crystal  symmetry  case  theory  surface energy [J/m^2]
galena (PbS)  Fm-3m, cubic  (110) surface plane, film thickness 8.5 Å  CHGNet 0.3.0 (machine-learned potential)  0.16